Calculated properties

Q: What does HISS give for W on the Hf site (W(Hf)) in hafnium dioxide [Pca2_1] (M_tot = 2 μ_B at q = 0, M_tot = 3 μ_B at q = -1) (remark: this method missed its lab check)?
A: The E(0/1-) - E_VBM is 5.46 eV and the E_CBM - E(0/1-) is 1.51 eV.

Q: What does r²SCAN with a full core hole give for an O atom (neighbours Ga at 1.88 Å (which has 5 O), Ga at 2.01 Å (5 O), Ga at 2.03 Å (5 O), Zn at 2.18 Å (5 O)) in amorphous In-Ga-Zn oxide (In:Ga:Zn = 1:3:2) (defect-free, quenched sample 7, 1 eV broadening, energy scale calibrated to ZnO's measured peak) (remark: such values missed their lab check; a learned potential made the glass)?
A: The oxygen K-edge photoabsorption onset (defined by σ reaching 0.25 Mb) is 532.83 eV, the center of mass of the O K-edge XAS spectrum between 528 and 548 eV is 539.00 eV, the O K-edge XANES peak energy (peak 1 of 2) is 534.5 eV and the O K-edge photoabsorption peak location (no. 2 of 2) is 540.2 eV.

Task: estimate the RPBE on r²SCAN+rVV10 geometries result for a short-circuited CoSi2(001)/Hf0.5Zr0.5O2(001)/CoSi2(001) capacitor with a ferroelectric Pca2_1 film and Si-terminated electrodes (8 cation planes thick, ordered alloy, fluorite-type CoSi2 strained to fit the film, abrupt single-domain model, polarization counted from cubic fluorite, with 1/2 O added for each outermost cation at its top interface, polarized toward the top interface) (remark: not checked against measurements; the electrode is strained by up to 5.1%; includes any change in the interface's reconstruction).
Answer: uncorrected oxygen incorporation energy at the stoichiometric interface with respect to O2 at 0 K -3.25 eV per O added

Q: What does LAK on r²SCAN geometries give for an O atom (bonded to 2 Ga and 2 Zn; 3.21 Å from the defect) at an O vacancy (charge +2; the missing O was bonded to 1 Ga and 2 Zn; nearest metals Ga at 2.3 Å, Zn at 2.4 Å, Zn at 2.9 Å, Ga at 2.9 Å and Ga at 3.1 Å) in amorphous GaZnO_x (Ga/Zn = 1/1) (remark: such values missed their lab check; a learned potential made the glass)?
A: The C_Q(¹⁷O) is 3.21 MHz.

Task: estimate the r²SCAN on HSE06 geometries result for Pt on the Ti site (Pt(Ti)) in antiferrodistortive strontium titanium oxide (charge +1, spin 1/2, about C1 symmetry, nucleus: O with 1 Pt at 1.93 Å, 1 Ti at 2.07 Å and 2 Sr at 2.65 to 2.68 Å, 1.93 Å from the atom with the most spin) (remark: some of the distortion may be the host's own; in a test radical the isotropic part was over 25% off the all-electron value).
Answer: isotropic hyperfine interaction with the oxygen-17 nucleus -16.2 MHz and A_dip(¹⁷O) (A∥ = A_iso + 2A_dip) -22.4 MHz

Task: estimate the HSE06 hybrid DFT result for Ag on In's site in bixbyite In2O3 [Ia-3] (charge +1, spin 1/2, on the In site with 6 O at a mean 2.18 Å, about Ci symmetry, nucleus: In with 6 O at 2.13 to 2.22 Å, 3.87 Å from the atom with the most spin, mean of 2 alike) (remark: the sign means little, as η is near 1).
Answer: ¹¹⁵In nuclear quadrupole coupling constant -107 MHz and quadrupole asymmetry parameter 0.93

Task: estimate the ωB97X-D3(BJ) result for the vapor-phase ligand metathesis of SiBr4 with AlI3 giving SiBr3I and AlBrI2.
Answer: d(Si–I) of the new bond in the first product 2.39 Å, BO_Mayer(Si–I) of the new bond in product 1 1.25, partial atomic charge (Hirshfeld) on Si in product 1 0.23 e, length of the newly formed Al–Br bond in the second product 2.23 Å, Al–Br Mayer bond order in the second product (new bond) 1.26 and Al Hirshfeld charge (product 2) 0.38 e

Task: estimate the HSE06 hybrid DFT result for Ga on Sn's site next to Sb on Sn's site in rutile SnO2 [P42/mnm] (charge +1, spin 1/2, about Cs symmetry, nucleus: Sn with 6 O at 2.07 Å, 4.66 Å from the atom with the most spin) (remark: the isotropic part lacks core polarization).
Answer: isotropic component of the tin-119 hyperfine tensor 14.4 MHz and anisotropic part (A∥ − a)/2 of the ¹¹⁹Sn hyperfine interaction 0.41 MHz

Q: What does r²SCAN on HSE06 geometries give for the Te-Au pair (Te(Si)–Au(Si)) in elemental silicon (charge +1, spin 1, about C3v symmetry, nucleus: Au with 3 Si at 2.40 Å and 1 Te at 2.74 Å, part of the defect and with the most spin) (remark: transition-metal guests' couplings missed their lab check; the ground state is unsure; the orbital term is left out, and may be large)?
A: The ¹⁹⁷Au isotropic hyperfine coupling constant is -54.7 MHz and the ¹⁹⁷Au anisotropic hyperfine coupling b (A_∥ = a + 2b) is -10.7 MHz.

Q: What does ωB97X-D3(BJ) give for the reactant complex (RC) for the ligand-exchange reaction TaF5 + In(CH3)3 → Ta(CH3)F4 + In(CH3)2F in the gas phase (singlet spin state)?
A: The entropy difference ΔS vs. free reactants (298 K, 1 bar) is -162.2 J/(mol K) and the sum of Hirshfeld atomic charges Σq over the fragment from reactant 1 is 0.06 e.

Q: What does PBE0-D3(BJ) on r²SCAN+rVV10 geometries give for the reaction Nb-O + HBr → Nb-Br + H-O of one molecule with one Nb-O bond in non-crystalline Nb2O5 (local geometry of one site picked for a low-energy final state: 2.15 Å bond from the attacked Nb (6 O ligands) to the leaving O (bound to 3 Nb, angles to the bond 100° and 103°)) (remark: a learned potential made the glass)?
A: The calculated band gap at Γ of the host cell before the molecule is added is 4.87 eV.

Task: estimate the r2SCAN meta-GGA result for Zn solute at the (21-31) twin boundary in hexagonal close-packed Ru (Ru substitutional site, 1.3 Å off the boundary plane, 1 solute/0.93 nm²) (remark: this method missed its lab check).
Answer: E_seg relative to a substitutional site in bulk Ru (negative if bound) -0.62 eV

Task: estimate the rev-vdW-DF2 result for the band of the antisymmetric Mo-O stretch of O bonded to three Mo (the lower in wavenumber of 2 such; one mode per cell) at the reacting site after the step OMe* → O* + CH3* (earlier: OMe is adsorbed alone) on clean (110) surface of molybdenum (lateral cell size 1.1 nm²) (remark: the product may have lower forms).
Answer: average length of the stretching bonds 2.079 Å

Task: estimate the r²SCAN ΔSCF on r²SCAN+rVV10 geometries result for a C atom (bonded to H, 2 C and Hf, and to Rh of the surface) of intact adsorbed HfCp(NMe2)3 on clean (111) surface of rhodium (at a coverage of 1.01/nm²) (remark: its lab check passed, but had no case like this; partly dissociated, with a bond stretched by over 18%).
Answer: C 1s core-level binding energy relative to E_F (calibrated against one experimental peak) 284.49 eV

Q: What does harmonic transition-state theory on rev-vdW-DF2 give for CH3CCHC(ads) → CH2CCHC(ads) + H(ads) on HfSi(210) (Si termination, b < c < a setting) (remark: this method missed its lab check on barriers)?
A: The 200 °C forward rate constant, log10(k/s⁻¹) is 4.9, the 300 °C forward rate constant, log10(k/s⁻¹) is 6.3, the 400 °C forward rate constant, log10(k/s⁻¹) is 7.3 and the log10 of the site-normalized backward rate constant in s⁻¹ at unit coverages, 300 °C is 8.4.

Task: estimate the RPBE-D3//r²SCAN+rVV10 result for acetylacetone (enol) adsorbed on bare rutile GeO2(110) (coverage 0.93 per nm², reacted: split into C5H7O2 (on Ge) and H (on O), 1 O-H bond opened) (remark: depends on the slab's thickness; other products may be lower).
Answer: adsorption energy of the reacted state relative to the gas-phase molecule (negative if exothermic) -1.75 eV

Q: What does DD-r²SCAN give for Ag on Zn's site next to F on O's site in wurtzite ZnO [P63mc] (in its lowest form at each charge) (remark: not checked against measurements)?
A: The lowest principal value of the force dipole tensor at defect charge q = 0 (positive when it dilates the crystal) is 10.1 eV, the median of the three elastic dipole tensor eigenvalues for the defect with charge 0 (positive when the crystal tends to expand) is 10.3 eV and the largest principal value of the elastic dipole tensor in charge state 0 (positive for lattice expansion) is 10.5 eV.

Task: estimate the r2SCAN meta-GGA result for an O atom (bonded to 2 In and 2 Zn; 3.15 Å from the defect) at an O vacancy holding one H (charge -1; as H on metal; the missing O was bonded to 3 In and 1 Zn; nearest metals In at 2.0 Å, In at 2.0 Å, Zn at 2.3 Å, In at 2.7 Å and Zn at 3.2 Å) in amorphous InGaZnO_x (In/Ga/Zn molar ratio 4/2/3) (remark: such values missed their lab check; a learned potential made the glass; it may ionize in a larger cell; metals trap two of the electrons, and in HSE06 such forms are almost never as stable as charge +1).
Answer: C_Q(¹⁷O) 2.24 MHz and η (EFG) 0.54

Q: What does PBEsol ΔSCF on HSE06 geometries give for an N atom (bonded to 2 Al at 1.89 to 1.90 Å and 2 Ga at 1.96 to 1.97 Å; 3.2 Å from the defect's centre; 4.1 Å into the Al0.25Ga0.75N from the interface at the Ga face (0001) of Al0.25Ga0.75N) at an N vacancy (charge 0; spin moment 1 μB; 4.0 Å into the Al0.25Ga0.75N from the interface at the Ga face (0001) of Al0.25Ga0.75N) in a stack of Al2O3 layer on the (0001) surface of Al0.25Ga0.75N (remark: atoms' shifts narrowly missed their lab check; one small model of the interface; the glass has partly ordered)?
A: The initial-state (IS) core-level shift ΔE_IS of N 1s, with the mean binding energy inside the defect-free Al0.25Ga0.75N taken as zero is -0.26 eV and the final-state contribution to the N 1s binding-energy shift relative to the mean line inside defect-free Al0.25Ga0.75N is -0.04 eV.

Task: estimate the PBEsol on HSE06 geometries result for Al on Si's site next to Be on Si's site in 4H-SiC [P63mc] (4H polytype, charge -1, spin 1, on the hexagonal site of Si and the hexagonal site of Si, about C1 symmetry, nucleus: Si with 4 C at 1.84 to 1.90 Å, 1.87 Å from the atom with the most spin) (remark: the ground state is unsure; the isotropic part lacks core polarization).
Answer: isotropic hyperfine interaction with the ²⁹Si nucleus 7.90 MHz and silicon-29 dipolar hyperfine coupling constant (A∥ − A_iso)/2 -0.39 MHz

Q: What does r²SCAN+rVV10 give for an unsupported 8-cation-layer Hf0.5Zr0.5O2 (110) slab cleaved from the monoclinic P21/c phase (alternating Hf/Zr layers, coverage of 1 HF per 38 Å² surface cell on each side) (remark: not checked against measurements)?
A: The in-plane surface stress τ in the direction of the 5.27 Å cell vector (positive in tension) is -1.35 N/m, the surface stress component perpendicular to the 5.27 Å axis (positive in tension) is 0.65 N/m and the shear surface stress along the 5.27 Å cell edge (absolute value) is 0.07 N/m.

Q: What does TASK on r²SCAN geometries give for the F-43m phase of BAs with Zn-for-B substitution at 6.25% of the B positions (doping level 2.3×10²¹ cm⁻³) (neutral dopants on a regular lattice, r2SCAN cell of the dopant-free crystal, SOC off) (remark: not checked against measurements)?
A: The change in VBM energy due to doping, with the host atom cores as reference is 0.398 eV, the fraction of spectral weight preserved at the valence band edge is 84 %, the percentage contribution of zinc to the valence band maximum (VBM) is 7.2 %, the energy shift of the bottom of the conduction band on doping, with the cores of the host atoms lined up is 0.171 eV, the unfolded spectral weight of the conduction band minimum is 94 % and the fraction of the conduction band edge state on zinc is 3.3 %.

Task: estimate the r²SCAN with a full core hole result for an O atom (of a hydroxyl; neighbours In at 2.21 Å (which has 6 O), In at 2.22 Å (6 O), Ga at 2.23 Å (5 O); H at 0.965 Å; 0.96 Å from the defect) at interstitial H (charge +1; as a hydroxyl; nearest metals Ga at 2.6 Å, In at 2.7 Å, In at 2.7 Å, Ga at 3.0 Å and Zn at 3.4 Å) in amorphous InGaZnO4 (a-InGaZnO4) (broadening of 1 eV, energy axis shifted so the ZnO peak matches experiment) (remark: such values missed their lab check; a learned potential made the glass; includes a lasting rearrangement of the glass).
Answer: oxygen K-edge photoabsorption onset (defined by σ reaching 0.25 Mb) 533.26 eV, center of mass of the O K-edge XAS spectrum between 528 and 548 eV 539.52 eV, O K-edge XANES peak energy (peak 1 of 3) 534.9 eV, O K-edge photoabsorption peak location (no. 2 of 3) 539.7 eV and energy of the 3rd of 3 peaks in the O K-edge XAS spectrum 545.9 eV

Task: estimate the DD-PBE0 on HSE06 geometries result for Cd on Zr's site in monoclinic ZrO2 [P21/c] (charge -1, spin 1/2, about C1 symmetry, nucleus: Zr with 7 O at 2.10 to 2.17 Å, 2.1 Å from the atom with the most spin) (remark: this charge is never the stable one).
Answer: ⁹¹Zr quadrupole coupling constant C_Q -37.0 MHz and net spin within the atom's Voronoi cell -0.018 electrons